Within PBE, Sn3SiC4 [Amm2, orthorhombic] (ordered Imm2 structure) is found to have a mass density of 6.051 g/cm³, an average nearest-neighbor distance of 2.042 angstrom, a unit cell dimension a of 3.469 angstrom, a b of 6.948 angstrom and a cell length c of 9.842 angstrom. Within PBEsol, Ru4GeC3 [R3m, rhombohedral] is found to have a mass density of 8.617 g/cm³, an average nearest-neighbor distance of 1.993 angstrom, a unit cell dimension a of 6.030 angstrom, a cell length c of 9.418 angstrom and a mean bond length between the C site and its 13 nearest neighbours of 2.799 angstrom. Within PBE+D3(BJ), PbPtS4 [P-3m1] is found to have a mass density of 7.287 g/cm³, an average nearest-neighbor distance of 2.545 angstrom, a unit cell dimension a of 3.697 angstrom, a cell length c of 10.21 angstrom and a mean bond length between the Pb site and its 6 nearest neighbours of 2.666 angstrom. cubic SrIrO3 was studied in PBEsol, where its mass density equals 8.814 g/cm³, its average nearest-neighbor distance equals 2.140 angstrom, its unit cell dimension a equals 3.953 angstrom and its mean bond length between the Ir site and its 6 nearest neighbours equals 1.976 angstrom. ZrSi3O8 [P-4m2, tetragonal] was studied in r²SCAN, where its mass density equals 2.116 g/cm³, its average nearest-neighbor distance equals 1.639 angstrom, its unit cell dimension a equals 5.458 angstrom, its cell length c equals 7.997 angstrom and its mean bond length between the Zr site and its 4 nearest neighbours equals 1.933 angstrom. Within PBE+D3(BJ), W2SnReS8 [P3m1, trigonal] is found to have a mass density of 6.957 g/cm³, an average nearest-neighbor distance of 2.446 angstrom, a unit cell dimension a of 3.279 angstrom, a cell length c of 23.81 angstrom and a mean bond length between the Sn site and its 6 nearest neighbours of 2.524 angstrom. Sr2PbTiO6 [P4mm, tetragonal] was studied in PBE, where its mass density equals 5.792 g/cm³, its average nearest-neighbor distance equals 2.104 angstrom, its unit cell dimension a equals 3.914 angstrom, its cell length c equals 9.852 angstrom and its mean bond length between the Pb site and its 6 nearest neighbours equals 2.310 angstrom. CoNi3CuAl5 [P4mm, tetragonal] was studied in r²SCAN, where its mass density equals 6.054 g/cm³, its average nearest-neighbor distance equals 2.476 angstrom, its unit cell dimension a equals 2.881 angstrom, its cell length c equals 14.32 angstrom and its mean bond length between the Co site and its 14 nearest neighbours equals 2.635 angstrom.